Computed values

When ZnC2N3 (space group No. 12) is calculated with Slack's formula on r2SCAN+rVV10's elastic constants, the phonon thermal conductivity at T = 300 K (Slack model) is 0.3 W/(m·K).
We ran Slack's formula on r2SCAN+rVV10's elastic constants on NbS2Cl2 (space group No. 64) and found that its phonon thermal conductivity at T = 300 K (Slack model) is 0.4 W/(m·K).
When MgSc2S4 (magnesium scandium sulfide) (space group No. 164) is calculated with Slack's formula on r2SCAN's elastic constants, the phonon thermal conductivity at T = 300 K (Slack model) is 1.8 W/(m·K).
When HfZrN2Se (space group No. 187) is calculated with Slack's formula on r2SCAN's elastic constants, the phonon thermal conductivity at T = 300 K (Slack model) is 5.8 W/(m·K).
We ran Slack's formula on r2SCAN's elastic constants on ZrGeO4 (zirconium germanate) (space group No. 141) and found that its phonon thermal conductivity at T = 300 K (Slack model) is 9.9 W/(m·K).
We ran Slack's formula on r2SCAN's elastic constants on CoPS (cobalt phosphosulfide) (space group No. 31) and found that its phonon thermal conductivity at T = 300 K (Slack model) is 70.5 W/(m·K).
When CuCoO2 delafossite is calculated with Slack's formula on r2SCAN+U's elastic constants, the phonon thermal conductivity at T = 300 K (Slack model) is 12.6 W/(m·K).
We ran Slack's formula on r2SCAN's elastic constants on CsRbYF5 (space group No. 20) and found that its phonon thermal conductivity at T = 300 K (Slack model) is 0.6 W/(m·K).